{"compound": "LiNbMoO6", "space_group": "P-4, No. 81", "method": "r²SCAN", "net magnetic moment μ [Bohr magnetons per atom]": 0.00}
{"compound": "Li7NS2", "space_group": "P-3m1, No. 164", "method": "PBE", "net magnetic moment μ [Bohr magnetons per atom]": 0.00}
{"compound": "Rb2LuYO4", "space_group": "Pnnm", "method": "HSE06", "net magnetic moment μ [Bohr magnetons per atom]": 0.00}
{"compound": "PbPtF6", "space_group": "R-3m", "method": "PBE", "net magnetic moment μ [Bohr magnetons per atom]": 0.00}
{"compound": "Cs3P7", "space_group": "Cm, No. 8", "method": "r2SCAN+rVV10", "net magnetic moment μ [Bohr magnetons per atom]": 0.00}
{"compound": "Ti2MoIr3Ga3", "space_group": "R-3c, No. 167", "method": "PBE", "net magnetic moment μ [Bohr magnetons per atom]": 0.00}
{"compound": "Hf3PbC2", "space_group": "P63/mmc, No. 194", "method": "r²SCAN", "net magnetic moment μ [Bohr magnetons per atom]": 0.00}
{"compound": "Li2NpAs2", "space_group": "I4/mmm", "method": "PBE", "net magnetic moment μ [Bohr magnetons per atom]": 0.00}
{"compound": "BaSrCo2O6", "space_group": "P4/mmm, No. 123", "method": "r²SCAN", "net magnetic moment μ [Bohr magnetons per atom]": 0.62}
{"compound": "TeO2 (tellurium(IV) oxide)", "space_group": "P41212, No. 92", "method": "r²SCAN", "net magnetic moment μ [Bohr magnetons per atom]": 0.00}
{"compound": "PbMgO3", "space_group": "R-3, No. 148", "method": "r²SCAN", "net magnetic moment μ [Bohr magnetons per atom]": 0.00}
{"compound": "AgBiF4", "space_group": "P-6, No. 174", "method": "HSE06", "net magnetic moment μ [Bohr magnetons per atom]": 0.00}
{"compound": "Li6MgZrO6", "space_group": "R3, No. 146", "method": "r²SCAN", "net magnetic moment μ [Bohr magnetons per atom]": 0.00}
{"compound": "TaOs2Be", "space_group": "Fm-3m, No. 225", "method": "r²SCAN", "net magnetic moment μ [Bohr magnetons per atom]": 0.00}
{"compound": "Ni2GaAlSn", "space_group": "P3m1", "method": "PBE", "net magnetic moment μ [Bohr magnetons per atom]": 0.00}
{"compound": "LiLuOF2", "space_group": "Cmcm, No. 63", "method": "r²SCAN", "net magnetic moment μ [Bohr magnetons per atom]": 0.00}